Computed values

In₂Ti₆Si₂O(PO₄)₁₂ (R3̄) / DFT-r2SCAN / bulk-to-shear modulus ratio 1.60 / longitudinal speed of sound 6.86 km/s / shear-wave speed cs 4.01 km/s / average acoustic velocity 4.45 km/s / Debye characteristic temperature 561 K / κ_min 1.5 W/mK
NaAu₂PSe₄ (I222) / r²SCAN+rVV10 / density-of-states mass md* for holes 0.74 m₀ / effective density of states at the valence band edge at 300 K 1.6e+19 per cm³ / energy offset between the first and second valence bands 0.31 eV
La₄Pd₂Au₅ (P2/m) / DFT-r2SCAN / reflectivity at 450 nm 41 % / reflectivity at 550 nm 42 % / reflectivity at 633 nm 49 % / reflectivity at 650 nm 50 %
LiMnP₂S₆ (C2/c) / r²SCAN+rVV10 / paramagnetic Curie temperature θp -13 K
CmBr₃ (Cmcm) / r²SCAN+rVV10 shifted to the HSE06 gap / RI at 589 nm (along a) 2.18 / real part of the refractive index for E ∥ b at 589 nm 2.06 / refractive index along the c axis at 589 nm 2.14
AgCuAl₂O₄ (P6̄m2) / DFT-r2SCAN / conduction-band density-of-states effective mass 0.98 m₀ / CB effective density of states at 300 K 2.4e+19 per cm³ / E_CB2 − E_CB1 1.83 eV / hole effective mass mh* 3.5 m₀ / density-of-states mass md* for holes 13 m₀ / effective density of states at the valence band edge at 300 K 1.1e+21 per cm³
AuCu3-type YSn₃ (Pm3̄m) / DFT-r2SCAN / imaginary part of the interband dielectric function at 3 eV 13 / imaginary part of the interband dielectric function at 5 eV 7.3
TiRuIrPt (Pmmm) / DFT-r2SCAN / real part of the dielectric constant at a wavelength of 633 nm 15 / ε2 at 633 nm 45